Simulation summary

## NiSi2 (space group Fm-3m), randomly placed Cl atoms on Si sites, 12.1 per 100 lattice sites, or 18% of the Si sites
DFT (PBEsol) results
remark: the lattice partly rebuilt itself on relaxing; a cell changed shape, which a film might not allow
root-mean-square displacement of the atoms from their lattice sites: 0.67 Å
largest principal strain against the perfect crystal at equal volume (in any cell, uncertain by up to 2 points): 6.9 %

## β-Si3N4(0001) with 6.0 NH2 and 6.0 NH per nm², etch step (*N)2(*NH)Sn(NH2) + HCl(g) → (*N)2(*NH)SnCl + NH3(g) (HCl replacing NH2; Sn in place of the reacting Si atom), 1.50 nm² cell
transition-state theory on HSE06-D3(BJ)//r²SCAN+rVV10 with a ωB97M-V cluster correction results
remark: r2SCAN+rVV10 missed its lab check on barriers; a higher saddle may lie on the way; the saddle covers only a later part of the step
log10 of the rate constant of crossing the barrier in s⁻¹ (from the start of the path, 25 °C): 8.7
log10 of the rate constant of crossing the barrier in s⁻¹ (from the start of the path, 250 °C): 10.6
log10 of the rate constant of crossing the barrier in s⁻¹ (from the start of the path, 600 °C): 11.7

## HCOOH* → CHOH* + O* on Ru(0001) with 1.9 chd per nm², 1.59 nm² cell, chd: 1,3-cyclohexadiene
rev-vdW-DF2 results
remark: this method missed its lab check on clean surfaces' barriers; an adsorbed state may be short-lived
reverse activation barrier from the separately adsorbed products: 1.35 eV

## a-Ga-Zn-O (cation ratio Ga:Zn = 1:2), O atom (bonded to 2 Ga and 1 Zn; 2.84 Å from the defect) at an O vacancy holding two H (charge 0; as two H on metals; the missing O was bonded to 1 Ga and 3 Zn; nearest metals Ga at 1.8 Å, Zn at 2.1 Å, Zn at 2.2 Å, Zn at 3.1 Å and Zn at 3.2 Å)
DFT (r2SCAN) results
remark: such values missed their lab check; a learned potential made the glass; includes a lasting rearrangement of the glass
quadrupole coupling C_Q of ¹⁷O: 5.17 MHz
field-gradient asymmetry η: 0.15

## Al(CH3)2 adsorbed on Al/Sc-terminated Al3Sc(111) precovered with 8.6 CH3 per nm², 1.16 nm² cell
RPBE//rev-vdW-DF2 results
remark: the same calculation in rev-vdW-DF2 missed its lab check on clean surfaces
formation energy (against Al(s), CH4(g) and H2(g)): 2.51 eV
change in adsorption energy from the clean surface (positive if weaker): 1.60 eV

## second transition state in the aqueous cleavage of the Si-H bond of SiH(OH)2-H by HF, 3 further explicit waters, etchant at 1 mol/L, associative path; at this point: Si-H breaks and H transfer
ωB97M-V/SMD//B3LYP-D4 results
Si-H Wiberg bond order (bond to the leaving group): 0.39
intrinsic atomic orbital charge on the central Si: 1.58 e
intrinsic atomic orbital charge on the leaving H: -0.28 e

## TaSi2 (space group P6222), free-standing 1.2 nm thick (10-10) film, 17 atomic layers, both faces Si-terminated and cut 0.66 Å above the next Si layer, 300 K, current along [1-210]
RPBE on rescaled r²SCAN geometries results
remark: not checked against measurements
ballistic conductance per width: 4.09 G₀/nm
ballistic conductance per cross-sectional area: 0.262 ×10¹⁵ S/m²
ratio to the bulk's ballistic conductance per area: 0.709
ratio to the bulk's conductivity (at the same constant relaxation time): 0.367

## TaN(100) (cubic, clean, distorted), C atom (bonded to 2 H, C and Zn, and to Ta of the surface; one of 2 alike) of intact adsorbed ZnEt2, areal coverage of 0.65 per square nanometer
r²SCAN ΔSCF on r²SCAN+rVV10 geometries results
remark: not checked against measurements; the thin slab distorts; the surface is metastable, as it has a lower form; the slab is probably too thin, so it may be 0.4 eV off
core-level C 1s binding-energy shift (relative to C bonded to 2 H, C and Zn in gaseous ZnEt2, after adding the adsorbate-free surface's work function): -1.42 eV
initial-state part of the C 1s shift (relative to C bonded to 2 H, C and Zn in gaseous ZnEt2, after adding the adsorbate-free surface's work function): 0.80 eV
final-state (screening) part of the C 1s shift (relative to C bonded to 2 H, C and Zn in gaseous ZnEt2, after adding the adsorbate-free surface's work function): -2.22 eV

## the aqueous conversion of [VO2(C2H5NO2)2(H2O)]⁺ (trigonal bipyramidal, singlet, ligand bound by 2 carboxyl O, protonated at amine N ×2) to [VO(C2H5NO2)2(OH)2(H2O)]⁺ (octahedral, singlet, ligand bound by 2 carboxyl O, protonated at amine N ×2), balanced by liquid water; ligand, in any protonation state: glycinate
r²SCAN-D4/SMD//B3LYP-D4 with no outer waters results
remark: not checked against measurements
standard Gibbs energy change at 25 °C: -4.4 kJ/mol

## a-In-Ga-O (cation ratio In:Ga = 1:2), Ga atom (bonded to 4 O; 3.72 Å from the defect) at an O vacancy holding two H (charge +2; as one H on metal and a hydroxyl; the missing O was bonded to 3 Ga; nearest metals Ga at 2.0 Å, Ga at 2.1 Å, Ga at 2.3 Å, Ga at 2.8 Å and Ga at 3.1 Å)
DFT (r2SCAN) results
remark: such values missed their lab check; a learned potential made the glass
quadrupole coupling C_Q of ⁷¹Ga: -26.4 MHz
field-gradient asymmetry η: 0.44

## amorphous 2:1:2 indium-gallium-zinc oxide, Zn atom (bonded to 5 O; to 4 O without the defect; 2.68 Å from the defect) at interstitial H (charge -1; as a hydroxyl; nearest metals In at 2.7 Å, Zn at 2.7 Å, Zn at 2.7 Å, Ga at 2.9 Å and Zn at 3.0 Å)
DFT (r2SCAN) results
remark: not checked against measurements; a learned potential made the glass; metals trap two of the electrons, and in HSE06 such forms are almost never as stable as charge +1; includes a lasting rearrangement of the glass; without the cell's charged background, about 0.2 eV higher per unit of positive charge; with the core hole its sign may differ
initial-state Zn 1s binding-energy shift (relative to its element's mean in the defect-free film): -0.21 eV
initial-state Zn 1s binding-energy shift (relative to the same atom without the defect): -0.23 eV

## α-cristobalite SiO2(101) with 4.9 single silanols per nm², reaction O-SiH2(NHtBu)* + H2O2 → O-SiH(NHtBu)(OH)* + H2O (oxidant's insertion; following O-H* + SiH2(NHtBu)2 → O-SiH2(NHtBu)* + tBuNH2; the grafted Si is bonded to one O of the surface), 1.63 nm² cell
RPBE//r²SCAN+rVV10 results
remark: not checked against measurements
adsorption energy before reaction (negative if bound): -0.31 eV
reaction energy (from the separated reactants to the separated products): -4.37 eV
reaction energy (from the separated reactants to the separated products, at the best site found): -4.42 eV
reaction energy (from the separated reactants to the adsorbed products, before desorption): -4.69 eV
desorption energy of the gaseous product: 0.32 eV

## Pca2_1 ZrO₂ (011) slab in vacuum (8 cation layers), polar axis: c, substitution: 3 O → 2 N, substitutions per face per cell: 1, cell area: 38 Å²
r²SCAN+rVV10 results
remark: not checked against measurements; includes the effect of the field from its faces' net charge
excess stress per face along the cell's 5.27 Å edge (positive if tensile): -0.15 N/m
excess stress per face perpendicular to the cell's 5.27 Å edge (positive if tensile): 3.41 N/m
magnitude of the shear excess stress per face along the cell's 5.27 Å edge: 0.27 N/m

## HfZrO4 (space group Pc), La on Hf's site next to a vacancy of O, polar orthorhombic phase, Hf and Zr in alternate (001) planes, charge +2, spin 1/2, on the O site with 2 Hf and 1 Zr at a mean 2.11 Å, about C1 symmetry, nucleus: Zr with 7 O at 2.03 to 2.28 Å, 2.28 Å from the atom with the most spin
DD-PBE0 on HSE06 geometries results
remark: the defect's images may have set the spin's place; the isotropic part lacks core polarization
axial ⁹¹Zr hyperfine coupling b (A∥ = a + 2b): -0.55 MHz

## hydroxylated wurtzite ZnO(0001) surface with a bridging OH density of 5.6 nm⁻², reaction O-H* + Zn(acac)2 → O-Zn(acac)* + Hacac (first ligand exchange), 1.08 nm² surface cell
RPBE//r²SCAN+rVV10 results
remark: r2SCAN+rVV10 missed its lab check on barriers; crowded by its periodic images; the polar slab has an unscreened field
activation barrier (largest rise from a minimum to a saddle): 0.87 eV
transition-state energy (relative to the separated reactants): 1.37 eV
reverse barrier (from the adsorbed state): 0.31 eV

## aqueous [AsO2(C6H4O2)]³⁻, trigonal pyramidal, singlet, ligand bound by 1 phenolic O; ligand, in any protonation state: catecholate
B3LYP-D4/C-PCM with no outer waters results
highest harmonic wavenumber: 3179 cm-1